Relaxed structures from a DFT study of these cases:
- an O vacancy with added Cl near the interface of Si4O5N2 on Si(001)
- an O vacancy near the interface of Si4O5N2 on Si(001)

They can include metastable forms and reference structures, such as a clean host or a free molecule. Learned potentials proposed many of the starting structures, and made any amorphous part.

A periodic cell (ClH6N22O53Si154, charge -1), relaxed in r2SCAN:
236
Lattice="11.5491 0 0 0 11.5491 0 -0.5436 -0.5228 28.8671" pbc="T T T"
O 10.904 7.299 0.165
O 0.391 11.33 0.291
O 3.304 11.307 0.324
Si 10.296 11.41 0.492
Si 2.194 3.541 0.629
Si 9.292 3.842 0.595
O 5.156 6.008 0.591
Si 4.947 11.241 0.631
Si 4.573 7.517 0.652
Si 5.204 3.276 0.82
Si 9.459 7.437 1.008
Si 2.273 7.562 1.015
Si 1.842 11.33 1.115
Si 9.56 1.774 1.813
O 5.563 8.057 1.828
Si 5.471 5.22 2.041
Si 1.786 5.497 2.013
Si 9.546 9.568 1.958
Si 5.488 1.447 2.128
Si 1.834 1.811 2.215
Si 9.358 5.511 2.246
Si 5.535 9.645 2.287
Si 1.817 9.399 2.372
Si 7.585 1.698 3.266
Si 11.356 1.834 3.408
Si 11.399 5.53 3.424
Si 7.378 5.587 3.436
Si 7.615 9.631 3.394
Si 3.643 5.53 3.502
Si 11.338 9.426 3.505
Si 3.694 1.702 3.62
Si 3.687 9.537 3.734
Si 7.498 3.622 4.742
Si 7.497 7.589 4.715
Si 11.359 7.468 4.806
Si 11.371 11.416 4.774
Si 7.587 11.458 4.822
Si 3.703 3.656 4.916
Si 11.381 3.674 4.86
Si 3.699 7.483 4.87
Si 3.645 11.421 5.041
Si 9.415 7.495 6.134
Si 1.75 3.649 6.238
Si 5.647 3.635 6.224
Si 9.42 3.664 6.169
Si 1.738 7.5 6.184
Si 5.638 7.523 6.188
Si 1.674 11.4 6.248
Si 5.659 11.392 6.219
Si 9.49 11.404 6.187
Si 9.428 5.595 7.545
Si 1.719 9.439 7.532
Si 9.461 9.438 7.504
Si 1.732 1.741 7.61
Si 5.635 1.724 7.6
Si 9.47 1.747 7.568
Si 1.753 5.595 7.579
Si 5.656 5.592 7.557
Si 5.621 9.447 7.552
Si 3.686 1.709 8.924
Si 7.557 1.696 8.94
Si 3.705 5.597 8.921
Si 11.366 5.596 8.931
Si 7.554 9.438 8.896
Si 11.372 9.442 8.906
Si 3.655 9.454 8.874
Si 11.378 1.736 8.962
Si 7.544 5.589 8.955
Si 3.695 3.635 10.257
Si 7.545 3.621 10.258
Si -0.156 3.655 10.293
Si -0.153 7.548 10.284
Si 7.549 7.546 10.287
Si 3.672 7.558 10.264
Si -0.157 11.341 10.316
Si 3.669 11.335 10.29
Si 7.55 11.318 10.318
Si 1.786 3.623 11.64
Si 5.625 3.62 11.599
Si 9.453 3.601 11.606
Si 5.599 7.613 11.616
Si 9.482 7.567 11.639
Si 1.766 7.512 11.676
Si 1.776 11.326 11.701
Si 5.588 11.314 11.651
Si 9.479 11.325 11.693
Si 5.565 5.623 12.811
Si 9.51 5.568 12.838
Si 5.588 1.687 12.98
Si 9.457 1.709 13.032
Si 1.782 5.537 12.988
Si 1.762 1.712 13.057
Si 1.812 9.414 13.109
Si 9.493 9.437 13.121
Si 5.611 9.471 13.138
Si 7.535 5.744 14.013
Si -0.196 5.407 14.265
Si 3.749 5.597 14.296
Si -0.184 1.655 14.423
Si 3.717 1.719 14.403
Si 7.495 1.699 14.355
Si -0.11 9.318 14.483
Si 7.568 9.593 14.52
Si 3.707 9.38 14.575
Si 7.364 3.833 15.264
Si 0.005 7.239 15.647
Si 7.547 7.509 15.574
Si 3.703 3.691 15.694
Si -0.157 -0.258 15.828
Si 3.708 -0.15 15.846
Si -0.236 3.554 15.804
Si 3.702 7.352 15.873
Si 7.628 -0.016 16.044
Si 9.105 3.841 16.724
Si 5.666 4.425 16.779
Si 9.512 7.072 16.76
Si 1.791 4.224 16.939
Si 5.778 6.78 16.925
H 1.784 1.725 16.996
Si 1.736 0.235 17.094
Si 1.803 6.569 17.054
Si 5.581 -0.012 17.3
N 9.256 5.412 17.399
Si 9.68 -0.023 17.479
O 8.343 2.741 17.764
Cl 0.684 9.046 17.952
O 5.363 10.155 18.226
O 6.099 3.969 18.342
N 5.671 1.377 18.423
N 9.651 7.632 18.431
O 10.277 1.127 18.54
O 2.04 3.657 18.487
O 6.264 6.982 18.497
O 9.35 10.277 18.471
Si 6.943 2.606 18.592
Si 9.612 5.999 18.936
O 11.044 5.439 19.449
Si 9.328 8.97 19.425
Si 1.839 0.098 19.469
O 3.286 8.796 19.451
Si 4.381 10.014 19.528
N 3.57 -0.002 19.619
Si 1.684 8.655 19.724
Si 4.561 1.404 19.786
Si 7.092 7.064 19.885
Si 10.856 1.424 20.045
N 1.031 1.619 20.027
Si 1.949 3.143 20.009
O 7.446 2.311 20.097
N 8.422 5.906 20.139
N 7.759 8.665 20.061
N 1.262 10.229 20.38
O 1.214 7.271 20.502
N 3.499 2.606 20.583
Si 0.407 5.8 20.732
O 10.361 9.152 20.734
O 7.51 -0.305 20.839
O 5.335 9.703 20.804
O 10.129 2.621 20.878
O 1.377 4.46 20.896
H 6.091 6.84 20.932
O 10.535 0.136 20.966
Si 6.943 9.747 21.083
Si 7.056 1.205 21.237
N 5.378 1.231 21.349
Si -0.186 10.342 21.284
Si 9.001 5.673 21.73
N 10.748 5.934 22.006
H 2.901 0.585 22.082
Si 3.885 1.672 22.07
Si 9.261 2.709 22.268
O 8.635 4.196 22.289
O 8.011 1.679 22.453
O 8.092 6.729 22.562
O 7.234 9.291 22.628
O 0.292 10.481 22.836
Si 7.201 7.828 23.324
O 5.621 7.408 23.38
O 10.204 2.423 23.548
O 3.954 2.074 23.656
H 1.33 4.84 23.694
Si 10.965 6.199 23.7
O 10.811 7.783 24.069
H 7.071 4.41 24.316
N 0.856 5.487 24.309
Si 0.953 10.955 24.259
O 2.484 -0.033 24.36
O 3.212 8.1 24.35
O 9.658 5.574 24.456
Si 4.69 7.511 24.698
O 0.079 0.634 24.835
Si 3.569 1.058 24.908
N 7.825 7.763 24.922
Si 10.443 1.711 24.977
N 7.11 4.967 25.158
N 0.872 9.516 25.177
Si 8.385 6.103 25.311
Si 10.897 8.781 25.349
O 4.888 0.265 25.422
O 4.587 6.026 25.382
O 9.778 9.941 25.426
O 9.149 0.941 25.579
Si 2.188 8.524 25.562
N 5.368 8.616 25.829
O 10.849 2.87 26.011
Si 1.346 5.568 25.966
Si 7.048 8.834 26.041
N 7.254 10.554 26.025
O 3.023 1.967 26.13
Si 5.734 5.148 26.161
O 1.805 7.096 26.231
Si 8.877 11.033 26.235
O 2.477 4.488 26.394
Si 5.912 -0.083 26.651
O 10.859 7.937 26.724
O 2.961 9.396 26.669
N 5.101 3.676 26.788
N 8.866 6.161 26.94
Si 3.403 3.299 27.009
N 0.007 5.285 27.015
Si 4.452 9.098 27.184
O 6.473 1.296 27.292
Si -0.412 3.658 27.378
O 6.291 6.032 27.416
Si 10.451 6.531 27.427
O 7.447 8.382 27.558
O 9.22 11.031 27.826
Si 6.087 2.755 27.92
Si 7.622 6.794 27.949
N 5.1 10.533 27.889
O 0.739 2.835 28.151
O 4.365 7.875 28.22
O 7.469 3.422 28.437
O 9.943 3.673 28.437
H 1.212 7.285 28.527
N 3.198 2.982 28.722

A periodic cell (ClH6N22O53Si154, net moment 1 μB), relaxed in r2SCAN:
236
Lattice="11.5491 0 0 0 11.5491 0 -0.5436 -0.5228 28.8671" pbc="T T T"
O 10.899 7.311 0.178
O 0.383 11.343 0.291
O 3.296 11.32 0.322
Si 10.289 11.421 0.486
Si 2.189 3.548 0.628
Si 9.285 3.853 0.593
O 5.143 6.02 0.589
Si 4.938 11.251 0.625
Si 4.561 7.529 0.65
Si 5.201 3.285 0.82
Si 9.45 7.449 1.014
Si 2.26 7.578 1.007
Si 1.834 11.343 1.111
Si 9.548 1.786 1.808
O 5.544 8.066 1.835
Si 5.459 5.234 2.037
Si 1.774 5.512 2.005
Si 9.534 9.583 1.955
Si 5.478 1.456 2.128
Si 1.823 1.822 2.214
Si 9.348 5.521 2.246
Si 5.521 9.657 2.284
Si 1.803 9.412 2.367
Si 7.573 1.712 3.259
Si 11.343 1.851 3.402
Si 11.388 5.548 3.42
Si 7.365 5.605 3.429
Si 7.602 9.647 3.386
Si 3.628 5.549 3.494
Si 11.324 9.446 3.502
Si 3.682 1.718 3.615
Si 3.672 9.554 3.729
Si 7.482 3.639 4.731
Si 7.481 7.607 4.708
Si 7.57 -0.074 4.814
Si 11.342 7.489 4.802
Si 11.353 11.437 4.771
Si 3.684 3.675 4.904
Si 11.366 3.693 4.851
Si 3.682 7.501 4.864
Si 3.626 11.438 5.035
Si 9.396 7.519 6.13
Si 1.734 3.669 6.228
Si 5.628 3.657 6.207
Si 9.403 3.687 6.155
Si 1.721 7.521 6.178
Si 5.622 7.544 6.179
Si 1.656 11.421 6.242
Si 5.64 11.411 6.206
Si 9.468 11.428 6.181
Si 5.636 5.611 7.542
Si 9.408 5.614 7.533
Si 1.698 9.462 7.525
Si 5.602 9.47 7.543
Si 9.436 9.465 7.501
Si 5.609 1.747 7.577
Si 1.713 1.765 7.6
Si 9.446 1.776 7.557
Si 1.734 5.614 7.569
Si 3.668 1.733 8.908
Si 7.523 1.731 8.919
Si 11.355 1.76 8.946
Si 3.688 5.616 8.906
Si 7.521 5.61 8.94
Si 11.345 5.614 8.918
Si 3.637 9.481 8.863
Si 7.526 9.473 8.896
Si 11.349 9.47 8.895
Si 7.507 3.647 10.249
Si 3.677 3.655 10.245
Si 3.653 7.58 10.244
Si -0.181 -0.177 10.303
Si 3.652 -0.184 10.277
Si 7.516 -0.179 10.307
Si -0.182 3.674 10.281
Si -0.18 7.57 10.263
Si 7.522 7.566 10.267
Si 1.767 3.632 11.621
Si 9.419 3.602 11.586
Si 5.593 3.651 11.61
Si 1.742 7.54 11.645
Si 5.576 7.644 11.6
Si 9.454 7.587 11.615
Si 1.758 -0.189 11.68
Si 5.561 -0.178 11.653
Si 9.448 -0.176 11.67
Si 9.45 5.573 12.793
Si 5.541 5.664 12.815
Si 1.749 5.56 12.943
Si 5.558 1.734 13.017
Si 9.44 1.735 13.049
Si 1.746 1.735 13.055
Si 1.799 9.443 13.07
Si 5.614 9.51 13.105
Si 9.445 9.476 13.065
Si 7.509 5.755 14.024
Si -0.249 5.371 14.183
Si 3.707 5.63 14.273
Si -0.182 1.67 14.437
Si 7.479 1.71 14.378
Si 3.669 1.777 14.445
Si -0.155 9.394 14.389
Si 3.71 9.454 14.519
Si 7.557 9.614 14.512
Si 7.334 3.848 15.281
Si -0.159 7.292 15.434
Si 7.542 7.53 15.574
Si 3.629 3.781 15.741
Si -0.165 -0.268 15.82
Si -0.272 3.583 15.815
Si 3.78 7.443 15.81
Si 3.72 -0.125 15.852
Si 7.628 -0.022 16.058
Si 9.075 3.852 16.744
Si 1.716 6.78 16.719
Si 5.635 4.437 16.802
Si 9.494 7.064 16.777
Si 5.801 6.788 16.948
Si 1.705 4.316 17.047
Si 1.738 0.138 17.093
H 1.723 1.641 17.077
Si 5.591 -0.043 17.321
N 9.296 5.412 17.424
Si 9.698 -0.03 17.473
O 8.315 2.748 17.766
Cl 1.167 8.319 18.052
O 5.385 10.112 18.232
O 6.062 3.956 18.35
N 5.672 1.351 18.431
N 9.729 7.63 18.416
O 10.268 1.145 18.509
O 6.303 6.988 18.502
O 9.492 10.247 18.461
Si 6.922 2.6 18.607
O 1.982 3.735 18.559
Si 9.693 6.003 18.962
Si 9.398 8.952 19.427
Si 1.858 -0.03 19.457
O 11.13 5.456 19.476
N 3.59 -0.07 19.62
Si 4.468 9.978 19.588
O 3.456 8.706 19.683
Si 4.563 1.351 19.797
Si 7.144 7.081 19.892
Si 10.868 1.377 20.021
N 1.049 1.526 19.974
Si 1.932 3.056 20.043
N 7.812 8.681 20.031
O 7.436 2.328 20.107
N 8.478 5.926 20.141
N 1.262 10.117 20.336
N 3.5 2.549 20.576
O 1.401 7.032 20.703
Si 2.12 8.561 20.658
O 7.601 -0.28 20.826
Si 0.443 5.688 20.841
O 10.38 9.088 20.765
O 10.546 0.065 20.896
O 10.153 2.566 20.876
H 6.138 6.864 20.933
O 5.453 9.776 20.855
O 1.314 4.28 20.996
Si 7.055 9.77 21.097
Si 7.078 1.204 21.243
N 5.397 1.196 21.348
Si -0.167 10.293 21.27
Si 9.01 5.654 21.748
N 10.743 5.876 22.046
H 2.934 0.531 22.087
Si 3.903 1.632 22.079
Si 9.28 2.691 22.266
O 8.631 4.167 22.26
O 8.025 1.672 22.465
O 8.093 6.704 22.572
O 7.354 9.289 22.629
O 0.315 10.491 22.813
Si 7.235 7.833 23.334
O 5.642 7.462 23.371
O 10.226 2.426 23.545
O 3.958 2.062 23.652
Si 10.961 6.174 23.733
H 1.258 4.737 23.757
O 10.811 7.761 24.082
H 7.082 4.39 24.337
N 0.86 5.472 24.327
O 3.221 8.107 24.348
Si 0.958 10.951 24.253
O 2.488 -0.035 24.363
O 9.649 5.551 24.476
Si 4.703 7.527 24.69
O 0.081 0.628 24.827
Si 3.57 1.055 24.915
N 7.835 7.756 24.938
Si 10.452 1.712 24.978
N 7.111 4.96 25.171
N 0.871 9.51 25.164
Si 8.383 6.094 25.332
O 4.892 0.269 25.426
O 4.601 6.035 25.36
Si 10.897 8.775 25.353
O 9.781 9.94 25.422
O 9.154 0.943 25.571
Si 2.193 8.526 25.554
N 5.374 8.622 25.833
O 10.856 2.874 26.01
Si 1.348 5.572 25.981
Si 7.053 8.837 26.049
N 7.258 10.557 26.025
O 3.022 1.974 26.127
Si 5.73 5.154 26.161
O 1.802 7.102 26.226
Si 8.881 11.036 26.228
O 2.481 4.497 26.408
Si 5.917 -0.078 26.654
O 10.856 7.941 26.734
O 2.96 9.403 26.662
N 5.097 3.682 26.79
Si 3.402 3.302 27.012
N 0.009 5.291 27.033
N 8.864 6.159 26.959
Si 4.449 9.106 27.181
O 6.475 1.302 27.295
Si -0.413 3.661 27.38
O 6.284 6.043 27.415
Si 10.45 6.536 27.441
O 7.448 8.388 27.567
O 9.22 11.041 27.82
Si 6.086 2.762 27.918
N 5.098 10.541 27.889
Si 7.615 6.799 27.957
O 0.737 2.835 28.151
O 4.359 7.888 28.222
O 7.463 3.437 28.438
O 9.941 3.669 28.439
H 1.2 7.308 28.52
N 3.194 2.985 28.726

A periodic cell (ClH6N22O53Si154, net moment 1 μB), relaxed in r2SCAN:
236
Lattice="11.5491 0 0 0 11.5491 0 -0.5436 -0.5228 28.8671" pbc="T T T"
O 10.919 7.306 0.15
O 0.402 11.347 0.301
O 3.313 11.338 0.346
Si 10.307 11.418 0.494
Si 2.189 3.553 0.636
Si 9.3 3.84 0.585
O 5.144 6.019 0.602
Si 4.954 11.257 0.648
Si 4.57 7.529 0.674
Si 5.188 3.274 0.83
Si 9.482 7.447 1.004
Si 2.27 7.589 1.029
Si 1.849 11.353 1.128
Si 9.562 1.784 1.814
O 5.542 8.062 1.87
Si 5.468 5.226 2.042
Si 1.789 5.518 2.016
Si 9.554 9.58 1.956
Si 5.485 1.459 2.152
Si 1.832 1.832 2.23
Si 9.379 5.518 2.234
Si 5.533 9.659 2.301
Si 1.82 9.426 2.387
Si 7.586 1.721 3.268
Si 11.351 1.858 3.413
Si 7.388 5.604 3.418
Si 11.404 5.555 3.428
Si 7.62 9.651 3.39
Si 3.643 5.553 3.506
Si 11.337 9.457 3.513
Si 3.689 1.726 3.634
Si 3.687 9.569 3.75
Si 7.497 3.65 4.736
Si 7.495 7.609 4.702
Si 7.581 -0.067 4.819
Si 11.354 7.497 4.807
Si 11.361 11.448 4.782
Si 3.694 3.684 4.92
Si 11.375 3.701 4.861
Si 3.694 7.509 4.871
Si 3.636 11.451 5.058
Si 9.405 7.529 6.129
Si 9.476 -0.107 6.191
Si 1.741 3.681 6.238
Si 5.642 3.67 6.216
Si 9.412 3.699 6.164
Si 1.731 7.532 6.182
Si 5.636 7.555 6.18
Si 5.655 11.429 6.223
Si 1.662 -0.113 6.256
Si 5.645 5.627 7.548
Si 9.415 5.63 7.535
Si 1.704 9.472 7.53
Si 5.612 9.48 7.546
Si 9.443 9.475 7.501
Si 1.719 1.781 7.615
Si 5.626 1.767 7.598
Si 9.453 1.791 7.569
Si 1.74 5.629 7.573
Si 3.675 1.756 8.922
Si 7.54 1.756 8.945
Si 3.693 5.635 8.909
Si 7.531 5.631 8.943
Si 11.349 5.636 8.918
Si 3.643 9.495 8.863
Si 7.537 9.485 8.898
Si 11.353 9.482 8.896
Si 11.359 1.781 8.959
Si 3.655 7.597 10.247
Si -0.18 -0.165 10.303
Si 3.651 -0.171 10.276
Si 7.526 -0.171 10.313
Si -0.18 3.705 10.285
Si 3.68 3.684 10.258
Si 7.527 3.685 10.27
Si -0.178 7.588 10.268
Si 7.53 7.583 10.273
Si 5.562 -0.173 11.645
Si 1.759 3.673 11.628
Si 5.602 3.685 11.615
Si 9.44 3.66 11.616
Si 1.743 7.56 11.649
Si 9.46 7.607 11.624
Si 5.58 7.66 11.598
Si 1.754 -0.172 11.679
Si 9.456 -0.166 11.679
Si 5.549 5.695 12.832
Si 9.489 5.628 12.854
Si 5.563 1.748 12.985
Si 1.727 1.763 13.036
Si 9.437 1.764 13.029
Si 1.752 5.596 12.968
Si 1.794 9.46 13.074
Si 5.605 9.518 13.104
Si 9.449 9.483 13.082
Si 7.519 5.795 14.043
Si 7.478 1.731 14.349
Si -0.206 5.472 14.279
Si 3.705 5.669 14.29
Si -0.204 1.711 14.421
Si 3.666 1.805 14.386
Si -0.149 9.407 14.413
Si 3.698 9.455 14.521
Si 7.544 9.63 14.505
Si 7.317 3.86 15.256
Si -0.094 7.381 15.614
Si 7.525 7.568 15.602
Si 3.635 3.779 15.701
Si -0.208 -0.234 15.792
Si 3.701 -0.086 15.781
Si -0.286 3.609 15.816
Si 3.732 7.462 15.861
Si 7.617 0.004 16.026
Si 9.042 3.865 16.726
Si 5.621 4.444 16.78
Si 9.48 7.103 16.795
Si 1.748 6.707 16.89
Si 5.765 6.796 16.939
Si 1.717 0.174 17.008
H 1.697 1.672 17.016
Si 1.718 4.285 16.996
Si 5.563 0.009 17.236
N 9.21 5.442 17.385
Si 9.66 -0.053 17.466
O 8.29 2.766 17.763
O 5.344 10.13 18.08
O 6.034 3.96 18.332
N 5.632 1.354 18.401
O 9.463 10.21 18.445
O 10.214 1.118 18.509
O 2.001 3.679 18.503
O 6.221 6.962 18.513
N 9.785 7.604 18.457
Si 6.888 2.601 18.589
Si 9.619 5.962 18.938
O 3.249 8.758 19.208
Si 1.799 -0.029 19.346
O 10.994 5.268 19.432
Si 9.368 8.927 19.436
Si 4.374 9.95 19.381
N 3.53 -0.087 19.548
Si 4.519 1.322 19.766
N 1.01 1.512 19.93
Si 7.085 7.048 19.886
Si 10.831 1.365 20.01
Si 1.914 3.046 19.995
N 7.769 8.642 19.991
O 7.388 2.302 20.089
N 8.414 5.896 20.125
N 1.117 10.064 20.107
O 1.186 7.079 20.25
Si 1.981 8.539 20.244
N 3.464 2.521 20.558
O 5.343 9.645 20.644
Si 0.375 5.677 20.698
O 7.497 -0.332 20.784
O 10.306 9.084 20.802
O 10.522 0.062 20.907
O 10.12 2.554 20.861
O 1.322 4.328 20.908
H 6.092 6.848 20.944
Si 6.932 9.715 21.01
Si 7.026 1.167 21.214
Si -0.193 10.273 21.221
N 5.344 1.143 21.32
Si 8.99 5.652 21.726
N 10.746 5.906 21.983
H 2.872 0.514 22.066
Si 3.86 1.597 22.056
Cl 2.82 8.515 22.067
Si 9.245 2.671 22.248
O 8.629 4.164 22.252
O 7.989 1.642 22.424
O 8.072 6.702 22.553
O 7.181 9.247 22.558
O 0.405 10.459 22.727
Si 7.182 7.811 23.317
O 5.608 7.384 23.431
O 10.185 2.403 23.528
O 3.952 2.025 23.63
H 1.415 4.954 23.683
Si 10.971 6.204 23.682
O 10.787 7.793 24.02
Si 0.994 10.909 24.201
H 7.067 4.4 24.33
N 0.865 5.52 24.316
O 2.517 -0.074 24.367
O 9.664 5.574 24.436
O 3.24 8.04 24.528
O 0.084 0.585 24.729
Si 4.725 7.478 24.785
Si 3.584 1.035 24.912
Si 10.476 1.682 24.943
N 7.83 7.764 24.911
N 7.128 4.951 25.176
N 0.885 9.486 25.15
Si 8.395 6.1 25.305
Si 10.897 8.769 25.317
O 4.912 0.268 25.439
O 4.614 5.991 25.442
O 9.789 9.938 25.413
O 9.186 0.936 25.582
Si 2.179 8.51 25.661
N 5.393 8.617 25.876
O 10.938 2.828 25.97
Si 1.344 5.564 25.983
N 7.274 10.556 26.032
O 3.031 1.962 26.118
Si 7.074 8.837 26.051
Si 5.766 5.117 26.201
Si 8.9 11.031 26.235
O 1.782 7.084 26.325
O 2.478 4.477 26.391
Si 5.936 -0.081 26.668
O 10.857 7.914 26.684
N 5.11 3.651 26.806
O 2.95 9.405 26.75
N 8.872 6.151 26.934
Si 3.405 3.29 27.008
N -0.004 5.257 27.007
Si 4.463 9.111 27.219
O 6.507 1.291 27.314
Si -0.41 3.625 27.35
Si 10.457 6.517 27.414
O 6.313 6.014 27.45
O 7.488 8.378 27.56
O 9.242 11.028 27.825
Si 6.084 2.737 27.946
N 5.117 10.548 27.911
Si 7.644 6.79 27.954
O 0.723 2.827 28.174
O 4.4 7.886 28.253
O 9.9 3.612 28.355
O 7.437 3.438 28.489
H 1.199 7.322 28.549
N 3.189 2.982 28.723

A periodic cell (ClH6N22O53Si154, charge -1), relaxed in r2SCAN:
236
Lattice="11.5491 0 0 0 11.5491 0 -0.5436 -0.5228 28.8671" pbc="T T T"
O 10.907 7.254 0.132
O 0.397 11.33 0.317
O 3.306 11.296 0.353
Si 10.3 11.391 0.511
Si 9.309 3.815 0.553
O 5.15 5.987 0.62
Si 2.185 3.556 0.677
Si 4.558 7.491 0.681
Si 4.94 11.185 0.696
Si 5.181 3.262 0.857
Si 9.47 7.417 0.981
Si 2.262 7.569 1.04
Si 1.844 11.335 1.141
Si 9.559 1.772 1.812
O 5.544 8.037 1.861
Si 1.782 5.514 2.048
Si 9.545 9.55 1.956
Si 5.472 5.211 2.069
Si 5.48 1.43 2.154
Si 1.832 1.817 2.244
Si 9.391 5.494 2.216
Si 5.513 9.616 2.344
Si 1.81 9.409 2.4
Si 7.581 1.717 3.268
Si 11.345 1.856 3.416
Si 7.403 5.593 3.417
Si 11.393 5.556 3.443
Si 7.614 9.637 3.4
Si 3.643 5.552 3.525
Si 11.323 9.451 3.521
Si 3.691 1.717 3.643
Si 3.667 9.548 3.779
Si 7.495 3.646 4.741
Si 7.499 7.6 4.709
Si 7.579 -0.068 4.82
Si 11.343 7.5 4.822
Si 11.35 11.45 4.788
Si 3.691 3.68 4.929
Si 11.368 3.7 4.868
Si 3.683 7.498 4.898
Si 3.63 11.449 5.067
Si 9.398 7.544 6.146
Si 5.653 -0.105 6.224
Si 9.467 -0.093 6.202
Si 1.735 3.691 6.244
Si 5.64 3.683 6.22
Si 9.407 3.708 6.173
Si 1.719 7.54 6.198
Si 5.637 7.563 6.186
Si 1.653 -0.099 6.26
Si 9.41 5.644 7.544
Si 1.696 9.49 7.534
Si 5.609 9.499 7.542
Si 9.433 9.495 7.516
Si 1.712 1.796 7.622
Si 5.622 1.785 7.603
Si 9.443 1.808 7.583
Si 1.733 5.639 7.583
Si 5.642 5.641 7.555
Si 3.672 1.783 8.925
Si 3.689 5.661 8.913
Si 7.525 5.66 8.95
Si 11.345 5.658 8.926
Si 3.641 9.525 8.859
Si 7.519 9.523 8.906
Si 11.349 9.513 8.903
Si 7.528 1.794 8.962
Si 11.354 1.808 8.968
Si 3.652 7.632 10.242
Si -0.182 -0.134 10.313
Si 3.651 -0.142 10.277
Si 7.508 -0.132 10.326
Si -0.184 3.734 10.295
Si 3.679 3.714 10.263
Si 7.516 3.729 10.29
Si -0.179 7.617 10.267
Si 7.51 7.62 10.271
Si 1.761 3.714 11.631
Si 5.588 3.74 11.638
Si 9.437 3.711 11.628
Si 1.746 7.611 11.646
Si 5.565 7.696 11.605
Si 9.446 7.668 11.6
Si 1.76 -0.133 11.683
Si 5.545 -0.122 11.667
Si 9.447 -0.119 11.678
Si 9.464 5.706 12.833
Si 5.501 5.749 12.869
Si 1.746 1.808 13.037
Si 5.548 1.81 13.011
Si 9.434 1.808 13.03
Si 1.758 5.649 12.957
Si 1.799 9.507 13.083
Si 9.452 9.53 13.071
Si 5.602 9.554 13.107
Si 7.496 5.834 14.033
Si -0.219 5.596 14.223
Si -0.189 1.773 14.398
Si 7.478 1.757 14.357
Si 3.657 1.901 14.43
Si 3.66 5.733 14.354
Si -0.154 9.487 14.413
Si 3.706 9.503 14.532
Si 7.554 9.652 14.493
Si 7.28 3.899 15.239
Si -0.088 7.471 15.616
Si 7.5 7.592 15.598
Si 11.231 3.733 15.692
Si -0.158 -0.151 15.798
Si 3.763 -0.027 15.762
Si 3.559 3.872 15.809
Si 3.671 7.537 15.926
Si 7.656 0.003 16.014
Si 9.041 3.891 16.667
Si 5.611 4.468 16.801
Si 9.474 7.113 16.753
Si 1.797 0.254 16.98
H 1.762 1.748 16.973
Si 1.548 4.492 17.001
Si 5.739 6.831 16.95
Si 5.622 -0.01 17.237
Si 1.663 7.054 17.164
N 9.238 5.451 17.356
Si 9.71 -0.028 17.476
O 8.346 2.74 17.675
O 5.344 10.104 18.041
O 6.131 3.955 18.294
N 5.743 1.302 18.379
O 1.343 3.706 18.393
N 9.832 7.609 18.394
O 9.533 10.202 18.412
Si 6.949 2.568 18.53
O 6.255 6.987 18.504
O 10.232 1.103 18.563
Si 9.663 5.98 18.905
Si 1.898 -0.052 19.301
O 3.391 8.649 19.296
O 11.039 5.351 19.433
Si 1.781 8.286 19.373
Si 9.444 8.914 19.394
Si 4.429 9.912 19.395
N 3.607 -0.13 19.606
Si 4.478 1.427 19.674
N 3.511 2.733 19.687
Si 1.916 3.039 19.776
N 1.074 1.432 19.932
Si 7.137 7.068 19.863
N 1.186 9.931 19.868
O 7.5 2.303 20.023
N 7.858 8.646 19.955
Si 10.914 1.273 20.053
N 8.459 5.914 20.09
O 1.309 7.059 20.427
O 5.459 9.531 20.575
Si 0.447 5.635 20.713
O 10.424 8.972 20.735
O 7.498 -0.321 20.774
O 1.374 4.281 20.849
O 10.653 -0.076 20.906
O 10.197 2.439 20.933
H 6.165 6.873 20.938
Si 7.018 9.701 20.984
Si 7.045 1.204 21.137
Si -0.018 10.128 21.098
N 5.359 1.324 21.23
Si 9.027 5.624 21.684
H 2.875 0.91 21.897
N 10.775 5.847 21.983
Si 9.242 2.645 22.242
O 8.634 4.135 22.167
Si 4.236 0.899 22.423
O 7.978 1.63 22.395
O 7.324 9.199 22.515
O 8.106 6.64 22.558
O 0.68 10.299 22.582
Cl 4.686 10.541 23.054
Si 7.226 7.779 23.282
O 5.635 7.401 23.376
O 10.083 2.471 23.605
H 1.39 4.857 23.677
Si 10.97 6.141 23.674
O 4.191 1.778 23.809
O 10.778 7.73 24.031
Si 0.975 10.852 24.111
H 7.047 4.37 24.3
N 0.868 5.456 24.304
O 9.665 5.514 24.442
O 3.215 8.03 24.369
O 2.391 0.005 24.482
O -0.098 0.45 24.476
Si 4.704 7.467 24.701
Si 10.444 1.622 24.918
N 7.827 7.726 24.897
Si 3.55 0.977 25.083
N 0.861 9.456 25.107
N 7.114 4.91 25.153
Si 8.386 6.056 25.282
Si 10.885 8.722 25.315
O 4.607 5.972 25.368
O 9.762 9.879 25.44
O 9.178 0.899 25.635
Si 2.185 8.487 25.558
O 4.761 0.173 25.767
N 5.371 8.561 25.853
O -0.49 2.678 25.976
Si 1.344 5.543 25.962
Si 7.052 8.792 26.031
N 7.249 10.521 26.069
O 2.951 1.998 26.18
Si 5.742 5.095 26.16
O 1.783 7.073 26.252
Si 8.883 10.983 26.256
O 2.496 4.51 26.444
O 10.86 7.869 26.686
O 2.963 9.365 26.667
Si 5.94 -0.151 26.813
N 5.103 3.628 26.813
N 8.856 6.107 26.917
N -0.017 5.208 26.975
Si 3.395 3.304 27.05
Si 4.448 9.045 27.206
Si -0.396 3.562 27.318
O 6.514 1.238 27.43
O 6.287 5.988 27.417
Si 10.443 6.466 27.392
O 7.467 8.333 27.543
O 9.228 10.975 27.848
Si 7.625 6.747 27.93
Si 6.071 2.723 27.97
N 5.153 10.408 28.011
O 0.712 2.829 28.228
O 4.327 7.809 28.224
O 9.857 3.525 28.256
O 7.409 3.448 28.518
H 1.203 7.289 28.55
N 3.182 2.996 28.766
